{"formula": "NaLa(CO₃)₂", "sg": "Pmc2₁", "xc": "r²SCAN+rVV10", "enthalpy of formation [eV/atom]": -2.36}
{"formula": "RhAs", "sg": "Pnma", "xc": "GGA-PBEsol", "enthalpy of formation [eV/atom]": -0.51}
{"formula": "LaIrO₅", "sg": "P1̄", "xc": "r²SCAN", "enthalpy of formation [eV/atom]": -1.65}
{"formula": "Sr₂Ta₅O₉", "sg": "P4/mmm", "xc": "r²SCAN", "enthalpy of formation [eV/atom]": -2.81}
{"formula": "iridium monoboride", "sg": "P6̄m2", "xc": "r²SCAN", "enthalpy of formation [eV/atom]": -0.21}
{"formula": "Cs₂SiAs₂", "sg": "Ibam", "xc": "r²SCAN", "enthalpy of formation [eV/atom]": -0.61}
{"formula": "La2SbS5", "sg": "Pbam", "xc": "r²SCAN", "enthalpy of formation [eV/atom]": -1.68}
{"formula": "Sr₂Fe₃Sb(PO₄)₆", "sg": "R3", "xc": "r²SCAN+U+rVV10", "enthalpy of formation [eV/atom]": -2.44}